{"formula": "orthorhombic MoTaB", "sg": "Cmcm", "xc": "r2SCAN", "E_f [eV atom⁻¹]": -0.60}
{"formula": "Zr3Co", "sg": "Cmcm", "case": "(010) surface", "xc": "r2SCAN", "surface formation energy [J m-2]": 1.49}
{"formula": "Ba2Mg3In5", "sg": "P-4m2", "xc": "r2SCAN", "crystal density [g/cm³]": 5.15, "ΔE vs. competing phases [meV per atom]": -3, "cohesive energy per atom [eV atom⁻¹]": 2.58, "total DOS at the Fermi energy [per eV per atom]": 0.39}
{"formula": "tetragonal Sn4IrLi (001) surface", "sg": "I4/mcm", "xc": "PET-MAD, on structures that it relaxed and DFT didn't", "remark": "on (001), O next to Li and Sn, H to Sn", "H2O dissociation final-state energy EFS (adjacent fragments, ML potential energies and geometries) [eV]": -0.49}
{"formula": "orthorhombic TaLaO4 (010) surface", "xc": "r2SCAN", "surface formation energy [J m-2]": 0.80}
{"formula": "CaFe2O4-type Rh2CdO4", "xc": "DD-r²SCANH with spin-orbit coupling", "energy by which the lowest direct gap exceeds the band gap with the DD-r2SCANH functional [eV]": 0.11}
{"formula": "tetragonal Zn7Tl24GeCl40 (100) surface", "sg": "I-4m2", "xc": "r2SCAN", "remark": "perhaps lowered by a distortion", "surface formation energy [J m-2]": 0.17}
{"formula": "orthorhombic ZnMg2O3", "sg": "Cmc2_1", "xc": "HSE06", "mean atomic volume [A^3/atom]": 11.8}
{"formula": "monoclinic Al2GaN3", "sg": "Cm", "xc": "a search for surface states (r²SCAN)", "remark": "may differ on a face or cut of like energy", "calculated intrusion of empty surface bands into the bulk gap [eV]": 0.73, "calculated extent of occupied surface states into the band gap [eV]": 0.37, "calculated energy range of the band gap covered by surface states [eV]": 1.10}
{"formula": "orthorhombic VCdO3Cl", "sg": "Pnma", "xc": "HSE06", "calculated direct band gap [eV]": 4.33, "crystal density [g/cm³]": 4.06, "ΔE vs. competing phases [meV per atom]": 8}
{"formula": "tetragonal Al2TeSe2", "sg": "I4_1md", "xc": "r2SCAN", "crystal density [g/cm³]": 3.90, "ΔE vs. competing phases [meV per atom]": -21, "cohesive energy per atom [eV atom⁻¹]": 3.78}
{"formula": "triclinic SnSr4N4 (-113) surface", "sg": "P-1", "xc": "r²SCAN+rVV10", "ionization potential (IP) [eV]": 2.66}
{"formula": "WIr2", "sg": "Pnma", "xc": "r2SCAN", "elastic shear modulus [GPa]": 209, "Young's modulus E [GPa]": 528}
{"formula": "ThRhAl", "sg": "P-62m", "case": "(11-21) surface", "xc": "r2SCAN", "surface formation energy [J m-2]": 1.40}
{"formula": "trigonal NiLiSb2", "sg": "P-3m1", "xc": "r2SCAN", "elastic shear modulus [GPa]": 30, "Young's modulus E [GPa]": 75}
{"formula": "hexagonal Al3AuTa2 (10-10) surface", "sg": "P6_3/mmc", "xc": "r2SCAN", "surface formation energy [J m-2]": 2.15}